{"formula": "V_O near the a-HfO2/a-In3GaZn2O8 interface", "case": "1.1 Å from interface 1 in a-HfO2, coordinated by 2 Hf and 1 Zn", "xc": "HISS", "remark": "one site in one model; shallow levels aren't counted; a lower structure may be missing", "stable charge state across the a-In3GaZn2O8 band gap [e]": 2}
{"formula": "near-interface Al_In plus H in an a-Al2O3/a-In3GaZn2O8 stack", "case": "within non-crystalline In3GaZn2O8, 2.3 Å from interface no. 1", "xc": "r²SCAN", "remark": "one site in one model; shallow levels aren't counted", "stable charge state across the a-In3GaZn2O8 band gap [e]": 1}